Simulation summary

Al4P3As [#160]
functional: PBE
bulk modulus: 78 GPa

K [Fm-3m]
functional: PBEsol
elastic stiffness constant C44: 2.78 GPa
VRH Poisson's ratio: 0.344
experiment: K (bcc, Im-3m): Poisson's ratio = 0.35 (298 K, annealed)

NaCl-type strontium sulfide, +2.4% [111] uniaxial strain
functional: r2SCAN
calculated bandgap: 2.92 eV
experiment: unstrained SrS (Fm-3m): band gap = 4.1 eV (298 K)

LiCd2P2 [#139]
functional: MACE-MPA-0 (machine-learned potential)
remark: doubtful: the cell is unstable against strain in DFT
elastic stiffness constant C11: 75.99 GPa
elastic stiffness constant C12: 39.76 GPa
elastic stiffness constant C13: 45.76 GPa
elastic stiffness constant C33: 86.55 GPa
elastic stiffness constant C44: -19.66 GPa

SiGe7 [P-43m]
functional: PBEsol
mean atomic volume: 22.4 Å³/atom

CuAu-ordered GaAlN2 [P-4m2], +2.4% biaxial strain in the (001) plane
functional: LAK
mean atomic volume: 11.4 Å³/atom

Ta2VN3 [#187]
functional: PET-MAD-S 1.6 (machine-learned potential)
formation enthalpy: -1.34 eV/atom

zinc-blende CdTe [F-43m], +0.8% uniaxial strain along [110]
functional: PBEsol+D3
elastic strain energy: 0.241 meV atom⁻¹
uniaxial stress (+ tensile, − compressive): 0.271 GPa

alpha-nickel(II) sulfide, at p = 15 GPa
functional: PBEsol
ρ_ab (phonon-limited, 300 K): 43.40 micro-ohm cm
c-axis electron-phonon resistivity at 300 K: 23.01 micro-ohm cm
average distance an electron travels between collisions at 300 K: 3.592 nm

GaBAs2 [#115]
functional: LDA
mean atomic volume: 17.5 Å³/atom

NaCdSi [#129]
functional: PET-MAD-S 1.6 (machine-learned potential)
remark: without LO-TO splitting
ω_max(Γ): 220 cm⁻¹

defect chalcopyrite zinc gallium telluride
functional: HSE06@PBE
calculated bandgap: 1.58 eV
experiment: band gap = 1.35 eV (defect chalcopyrite, 298 K)